Simulation summary

Cd4 Mg2 S3 Se3 in P3m1, trigonal, (0001) biaxial strain, ε = +2%; r2SCAN; static dielectric constant 8.7
Cs2AsOF5 in I4mm; optB88-vdW; calculated direct gap E$_{g}$,dir 3.449 eV